| crystal | functional | segregation energy from the bulk [eV] | shift of the electron barrier [eV] |
|---|---|---|---|
| a-Ti0.33(Si,Ge)0.67/Si0.5Ge0.5 interface model 3 with P_Ge in plane 3 (site 3, first shell of 3 Ge and 1 Si) | r2SCAN (VASP, unrelaxed, k points: 4) | -0.26 | -0.720 |